First-principles data

With RPBE//rev-vdW-DF2, we obtain for CH3CH(CH3)CH3* dissociation to CH3C(CH3)CH3* + H* at the (10-15) surface of ruthenium (remark: not checked against measurements) a reaction energy at infinite separation of the adsorbed species of 0.08 eV.
Calculations on the etch step (*O)(*Si)(*SiH)SiH + H2O2(g) → (*O)(*SiH)SiH(OH) + *Si(OH) (H2O2 breaking the Si-Si back bond; O inserted in one of its back bonds) on Si(100)-(2×1), with one H on each dimer atom (1.18 nm² cell) with ωB97M-V//r²SCAN+rVV10 (remark: not checked against measurements) yield a ΔE from the separated reactants to the product of -5.11 eV.
With r²SCAN+rVV10//rev-vdW-DF2, we obtain for the reaction MoO2(acac)2* + O* → MoO2(acac)* + CH3C(O)2CHC(CH3)O* on Mo(110) (acac: acetylacetonate) (remark: this method puts whole depositions too far uphill) a reaction energy at infinite separation of the adsorbed species of -0.40 eV.
With rev-vdW-DF2, we obtain for the reaction CH3CH(CH3)NC(CH2)NCH(CH3)CH3* → CH3CH(CH3)NC(CH2)NC(CH3)CH3* + H* on Ni/Si-terminated NiSi(111) (remark: not checked against measurements) a reaction energy at infinite separation of the adsorbed species of -0.10 eV.
With r²SCAN+rVV10//rev-vdW-DF2, we obtain for the reaction Nb(N(CH3)2)5* → Nb(CH3NCH2)(N(CH3)2)4* + H* on Si-terminated NbSi2(10-12) (remark: this method puts whole depositions too far uphill) a reaction energy at infinite separation of the adsorbed species of -1.14 eV.
Calculations on the reaction Hf(NEtMe)4 → C12H31HfN4* + H* (by C-H scission; Hf(NEtMe)4 = tetrakis(ethylmethylamido)hafnium) at a full inhibitor layer of pyridine (bound by pyridine → C5H4N* + ½ H2; 4.7 per nm²) on clean W(110) surface (1.48 nm² cell) with optB88-vdW//r²SCAN+rVV10 (remark: not checked against measurements; the inhibitors move aside, over an unknown barrier) yield an energy change of reaction from isolated reactants to adsorbed products of 0.55 eV.
Calculations on the etch step *CuBr + *Br → CuBr2(g) (the Cu is an adatom, and takes Br from the terrace) on Cu(100) with 1.0 Br per nm² on its terrace (1.01 nm² cell) with r²SCAN+rVV10 (remark: not checked against measurements) yield a surface reaction energy before product desorption of 0.09 eV.
Calculations on the reaction O-H* + SiMe(NMe2)3 → O-SiMe(NMe2)2* + HNMe2 (SiMe(NMe2)3 = tris(dimethylamino)(methyl)silane) on methylated amorphous SiO2 (a model of SiOCH), with 2.8 Si-CH3 and 1.4 OH per nm² (1.45 nm² cell) with rev-vdW-DF2//r²SCAN+rVV10 (remark: not checked against measurements; one patch of a glass that a learned potential made; the slab may have a lower form) yield an energy change of reaction from isolated reactants to adsorbed products of -1.40 eV, a reaction energy from the separated reactants to the separated products of -1.06 eV and a ΔE_des (gaseous product) of 0.34 eV.
Calculations on CH2NCH2CH2N(a) → CHNCH2CH2N(a) + H(a) on NiAl(110)-Al/Ni with rev-vdW-DF2 (remark: not checked against measurements) yield a reaction energy at infinite separation of the adsorbed species of -0.02 eV.
Calculations on CHNH* -> HCN* + H* on δ-Ni2Si(100) with Ni termination, in the b < a < c setting with optB88-vdW//rev-vdW-DF2 (remark: not checked against measurements) yield a reaction energy at infinite separation of the adsorbed species of 0.47 eV.
Calculations on splitting of chemisorbed Co(CH2CHCH) into a cobalt adatom and adsorbed CH2CHCH on Co(0001) with r²SCAN+rVV10//rev-vdW-DF2 (remark: this method puts whole depositions too far uphill) yield a reaction energy at infinite separation of the adsorbed species of -0.07 eV.
With optB88-vdW//rev-vdW-DF2, we obtain for the surface reaction CH3NH* → CH3N* + H* on the Si-terminated IrSi(011) surface (axes b < a < c) (remark: not checked against measurements) a reaction energy at infinite separation of the adsorbed species of 1.04 eV.
Calculations on the SiHCH3_ads → CH3_ads + SiH_ads step on the Ru/Si-terminated surface of CsCl-type RuSi(110) with rev-vdW-DF2 (remark: not checked against measurements) yield a reaction energy at infinite separation of the adsorbed species of 0.86 eV.
With r²SCAN+rVV10, we obtain for the etch step (*Br)2(*O)2HfBr2 → the surface without it + HfBr4(g) (HfBr4 leaving; once the site has reacted with 4 HBr) on bare amorphous HfO2 (1.19 nm² cell) (remark: not checked against measurements; it's only for a move to another site; one patch of a glass that a learned potential made) a surface reaction energy before product desorption of 0.36 eV.
With rev-vdW-DF2, we obtain for the reaction Ti(CH3CH(CH2)CH3)CpCl2* → Ti(CH3C(CH2)CH3)CpCl2* + H* on Al-terminated Al3Ti(110) (remark: this method puts whole depositions too far uphill) a reaction energy at infinite separation of the adsorbed species of 0.45 eV.
Calculations on the reaction Ta(CH3)(NH)Cl2* → Ta(CH3)NCl2* + H* on N-terminated ε-TaN(10-11) with RPBE//rev-vdW-DF2 (remark: this method puts whole depositions too far uphill) yield a reaction energy at infinite separation of the adsorbed species of -0.58 eV.
With rev-vdW-DF2 on r²SCAN+rVV10 geometries, we obtain for the reaction Si-O + H2S → Si-SH + H-O of one molecule with one Si-O bond in organosilicate glass (SiCOH) with two methyl groups to three Si (modelled as Si27C18O45H54) (at one 1.62 Å bond picked as typical, with the attacked Si bonded to 4 O, and the leaving O to 2 Si at an angle of 139° to the bond) (remark: the same calculation in r2SCAN+rVV10 missed its lab check on reaction energies; the glass is a bond-switching model) a reaction energy ΔE referenced to the isolated molecule and the bare glass, negative if favorable of 0.71 eV.
Calculations on CH2NH(a) → CH2(a) + NH(a) at the Si-terminated Mo5Si3(110) surface with RPBE//rev-vdW-DF2 (remark: not checked against measurements) yield a reaction energy at infinite separation of the adsorbed species of -0.55 eV.
Calculations on the etch step ClF3(g) → ClF (on 1 Pt) + 2 F (each on 1 Pt) (ClF3 breaking its Cl-F bond) on clean Pt(111) surface (1.07 nm² cell) with r²SCAN+rVV10 (remark: not checked against measurements; its electronic state is in doubt) yield a ΔE from the separated reactants to the product of -3.47 eV.
With RPBE//rev-vdW-DF2, we obtain for CH2CCH* dissociation to CHCCH* + H* at the (211) surface of rhodium (remark: not checked against measurements) a reaction energy at infinite separation of the adsorbed species of -0.13 eV.
Calculations on the reaction N-H* + N-SiH(NMe2)2* → (N)2SiH(NMe2)* + HNMe2 (later ligand exchange; following N-H* + SiH(NMe2)3 → N-SiH(NMe2)2* + HNMe2; the grafted Si is bonded to one NH of the surface) on β-Si3N4(0001) bearing 6.0 NH2 groups and 6.0 NH groups per nm² (1.50 nm² cell) with rev-vdW-DF2//r²SCAN+rVV10 (remark: not checked against measurements) yield a reaction energy to separated products at the most favorable site found of 0.91 eV.
With rev-vdW-DF2, we obtain for the decomposition of adsorbed Al(CH3CH(CH2)CH3)Cl2 to adsorbed AlCl2 and CH3CH(CH2)CH3 on aluminum-terminated RuAl(100) (remark: this method puts whole depositions too far uphill) a reaction energy at infinite separation of the adsorbed species of 0.69 eV.
Calculations on the reaction Sc(Cp)* → Sc(cyclo[CCHCHCHCH])* + H* on Al/Sc-terminated Al3Sc(111) with optB88-vdW//rev-vdW-DF2 (remark: this method puts whole depositions too far uphill) yield a reaction energy at infinite separation of the adsorbed species of 0.14 eV.
With r²SCAN+rVV10//rev-vdW-DF2, we obtain for the reaction TiI4* + SiH3* → TiI3* + SiH3I* on Si/Ti-terminated C54-TiSi2(131) (axes a < b < c) (remark: this method puts whole depositions too far uphill) a reaction energy at infinite separation of the adsorbed species of 0.65 eV.
Calculations on the reaction O-H* + Ti(NMe2)4 → O-Ti(NMe2)3* + HNMe2 (Ti(NMe2)4 = tetrakis(dimethylamido)titanium) at a full inhibitor layer of acetic acid (bound by AcOH + OH* → C2H3O2* + H2O; 4.1 per nm²), less one molecule per cell, on a-TiO2 (4.1 OH/nm²) (1.46 nm² cell) with optB88-vdW//r²SCAN+rVV10 (remark: not checked against measurements; one patch of a glass that a learned potential made) yield an energy change of reaction from isolated reactants to adsorbed products of -2.43 eV and a reaction energy from the separated reactants to the separated products of -1.83 eV.
Calculations on MoF6* + SiCl3* → MoF5* + SiCl3F* on tetragonal MoSi2(112) (Si termination) with optB88-vdW//rev-vdW-DF2 (remark: this method puts whole depositions too far uphill) yield a reaction energy at infinite separation of the adsorbed species of 0.07 eV.
With optB88-vdW//r²SCAN+rVV10, we obtain for the reaction MoO2Cl* + H2 → (MoO2Cl·H2)* (with its H-H bond parted) on hydroxylated monoclinic ZrO2(-111), with 4.5 bridging OH per nm², carrying the product of O-H* + MoO2Cl2 → O-MoO2Cl* + HCl (1.33 nm² cell) (remark: not checked against measurements; a structure isn't fully relaxed; the precursor's own reaction is doubtful) an energy change of reaction from isolated reactants to adsorbed products of 0.34 eV.
With optB88-vdW//rev-vdW-DF2, we obtain for the reaction Co(iPr-amd)2* → Co(CH3CH(CH3)NC(CH2)NCH(CH3)CH3)(iPr-amd)* + H* on Si-terminated CoSi2(111) (iPr-amd: N,N'-diisopropylacetamidinate) (remark: this method puts whole depositions too far uphill) a reaction energy at infinite separation of the adsorbed species of -0.62 eV.
With rev-vdW-DF2//r²SCAN+rVV10, we obtain for the reaction [C2H3O2]* + Mo(C6H6)2 → [C2H3O2]Mo(C6H6)* + C6H6 at a full inhibitor layer of acetic acid (bound by AcOH + OH* → C2H3O2* + H2O; 5.4 per nm²) on amorphous Al2O3 with 7.2 OH per nm² (1.11 nm² cell) (remark: not checked against measurements; a structure isn't fully relaxed; one patch of a glass that a learned potential made; the reference layer relaxed to a lower form; the slab has a lower form) a reaction energy from the separated reactants to the separated products of 1.27 eV.
With r²SCAN+rVV10//rev-vdW-DF2, we obtain for the reaction TiCp(NH)* → TiCpN* + H* on N/Ti-terminated TiN(100) (remark: this method puts whole depositions too far uphill) a reaction energy at infinite separation of the adsorbed species of 0.90 eV.
Calculations on the Pt(PF3)3* → Pt(PF3)2* + PF3* reaction on silicon-terminated PtSi(011) (axes b < a < c) with rev-vdW-DF2 (remark: this method puts whole depositions too far uphill) yield a reaction energy at infinite separation of the adsorbed species of -0.38 eV.
Calculations on the reaction Si2H6* + Br* → SiH3SiH2* + HBr* on Si-terminated Mo3Si(110) with RPBE//rev-vdW-DF2 (remark: not checked against measurements; an adsorbate has partly split) yield a reaction energy at infinite separation of the adsorbed species of 0.56 eV.